Computed values

C15H8FNO2 (P-1); r2SCAN+rVV10; volume: 9.7 Å³ per atom
Pd2Au2Zn7 (C2/m, No. 12); r²SCAN; volume: 15.5 Å³ per atom
Sm2Cr2Fe15 (R-3m, No. 166); r²SCAN; volume: 13.9 Å³ per atom
CaRh2GeSi (P4/nmm); r²SCAN; volume: 17.1 Å³ per atom